| Formula | Symmetry | Functional | Result |
|---|---|---|---|
| CuCa2O4 | I4/mmm, No. 139 | r2SCAN meta-GGA | theoretical density 4.253 g/cm^3; average nearest-neighbor distance 1.991 Å; cell length a 3.743 Å; length of lattice vector c 11.57 Å; average nearest-neighbor distance at the 9-coordinate Ca site 2.537 Å |
| Cd3SSeTe | Cm, No. 8 | r2SCAN meta-GGA | E_f -0.70 eV/atom |